Computed values

monoclinic Au3Cu5Sn8 (#10), Pb_Sn defect (site 3 of 4), 1 in 16
functional: r2SCAN+rVV10
density of states within about 0.4 eV of the Fermi level: 0.333 states/eV per atom